Computed values

LDA predicts that tetragonal Al3Ru2Nb (P4/mmm) has an electronic density of states near the Fermi level (within about 0.2 eV) of 0.717 states/eV per atom. r2SCAN+D3(BJ) gives C8H8BrNS2 (P21) a CBM effective mass of 2.38 m₀.